DFT results

r2SCAN run on SnTaHf (I4/mmm) finished: enthalpy of formation = -0.29 eV per atom
r2SCAN run on AlNiSc2 (Pmm2) finished: enthalpy of formation = -0.43 eV per atom
r2SCAN+rVV10 run on PdCu2AgCl8 (P2/m) finished: enthalpy of formation = -0.70 eV per atom
r2SCAN run on Cr5B2P (I4/mcm) finished: enthalpy of formation = -0.35 eV per atom
r2SCAN run on Zr2RuIr3Si4 (P-4m2) finished: enthalpy of formation = -0.96 eV per atom
r2SCAN+U run on Mg30FeVO32 (P4/mmm) finished: enthalpy of formation = -2.96 eV per atom
r2SCAN run on Al9Rh3Ca2 (C2/c) finished: enthalpy of formation = -0.75 eV per atom
r2SCAN+rVV10 run on Ce3TlRb3Se8 (R-3m) finished: enthalpy of formation = -1.61 eV per atom